Computed values

## C16H28N10NiO10 [P-1, No. 2]
r²SCAN+rVV10 results
zz component of the Ni electric-field-gradient tensor in its principal axis system: -4.44 ×10²¹ V/m²
η of the EFG at Ni: 0.29
magnitude of C_Q(Ni): 17.4 MHz
highest Ni NQR frequency: 8.81 MHz

## SrMgZn2Ga2 [P-3m1, No. 164]
r2SCAN meta-GGA results
zz component of the Ga electric-field-gradient tensor in its principal axis system: 7.95 ×10²¹ V/m²
η of the EFG at Ga: 0.00
magnitude of C_Q(Ga): 32.9 MHz
highest Ga NQR frequency: 16.4 MHz

## NbCoRhIn [F-43m, No. 216]
r2SCAN meta-GGA results
Bader volume averaged over Nb sites: 14.1 Å3
Bader volume averaged over Co sites: 13.6 Å3
Bader volume averaged over Rh sites: 18.9 Å3
Bader volume averaged over In sites: 15.8 Å3

## Rb2Li3AlO4 [Ibam, No. 72]
r²SCAN shifted to the HSE06 gap results
n_∞: 1.64
clamped-ion dielectric permittivity ε(∞): 2.69
optical constant n at 589 nm: 1.66
Δn (long-wavelength limit): 0.021
refractive-index anisotropy at 589 nm: 0.024
reciprocal dispersive power: 53

## SrTi4(AsO4)6 [R-3, No. 148]
r²SCAN + spin-orbit coupling results
spin splitting ΔE_VB: 0.00 meV
k-linear spin-splitting coefficient of the valence band: 0.00 eV Å
spin splitting of the conduction band: 0.00 meV
linear spin-splitting coefficient of the conduction band: 0.00 eV Å

## AgZrSnS4 [Imma]
r2SCAN meta-GGA results
spectral position of the reflectivity minimum: 580 nm
reflectance at the dip minimum: 24 %

## Zn3P2S8 [P-3m1, No. 164]
r2SCAN meta-GGA results
occupation n_3d per Zn atom: 10
centroid of the occupied Zn 3d PDOS (E_VBM = 0): -6.28 eV
occupation n_3p per P atom: 2.8
occupation n_3p per S atom: 4.7
centroid of the occupied S 3p PDOS (E_VBM = 0): -2.70 eV

## Y4MgFe [C2/m, No. 12]
r2SCAN meta-GGA results
shortest Fe–Fe distance: 2.30 Å
nearest-neighbour bond length d(Y–Fe): 2.77 Å
nearest-neighbour bond length d(Y–Mg): 3.40 Å

## FeAm3O6 [Cmc2_1, No. 36]
HSE06 hybrid DFT results
theoretical electronic band gap: 2.16 eV

## VMoGaC [P-3m1, No. 164]
r2SCAN meta-GGA results
reflectivity (450 nm): 47 %
reflectivity (550 nm): 47 %
reflectivity (633 nm): 50 %
reflectivity (650 nm): 51 %

## ferroelectric CsH2PO4
r2SCAN meta-GGA results
C44: 9.9 GPa
C55: 5.1 GPa
C66: 9.1 GPa
C15: 3.9 GPa
C25: 0.1 GPa
C35: 3.6 GPa

## Mn3Pd2Au [P4/mmm]
r2SCAN meta-GGA results
maximum ρλ over the transport axes: 77.6 ×10⁻¹⁶ Ω m²

## Hf2Fe2Al [Cmmm, No. 65]
r2SCAN meta-GGA results
maximum ρλ over the transport axes: 29.1 ×10⁻¹⁶ Ω m²
current spin polarisation P: 36 %

## Cs3TmBi2S6 [C2/m, No. 12]
r²SCAN+rVV10 results
nearest-neighbour bond length d(Tm–S): 2.73 Å
nearest-neighbour bond length d(Bi–S): 2.84 Å
nearest-neighbour bond length d(Cs–S): 3.43 Å

## Co2RhS4 [Imma, No. 74]
r2SCAN meta-GGA results
nearest-neighbour bond length d(Co–S): 2.25 Å
nearest-neighbour bond length d(Rh–S): 2.35 Å

## SrCu4Au3O12 [Im-3, No. 204]
r2SCAN meta-GGA results
DOS at the Fermi level (SOC included): 0.52 per eV per atom